First-principles data

## InGaZnO4 in the amorphous phase, In atom (bonded to 6 O; 3.99 Å from the defect) at an O vacancy holding two H (charge 0; as two H on metals; the missing O was bonded to 3 In and 1 Zn; nearest metals In at 2.1 Å, In at 2.3 Å, Zn at 2.3 Å, In at 2.4 Å and Zn at 2.9 Å)
LAK on r2SCAN geometries results
remark: such values missed their lab check, which had only other elements; a learned potential made the glass; includes a lasting rearrangement of the glass
¹¹⁵In quadrupolar coupling constant C_Q: -193 MHz